Computed values

| Formula | Space group | Method | Computed energy band gap [eV] |
|---|---|---|---|
| Rb₂InGaF₆ | Fm3̄m, No. 225 | DFT-r2SCAN | 3.72 |
| Mg4InPTe4 | Imm2 | DFT-HSE06 | 2.26 |
| BeP₂ | C2/c, No. 15 | r2SCAN+rVV10 | 1.02 |
| Ti6Cu8O3 | P-3 | DFT-r2SCAN | 0.00 |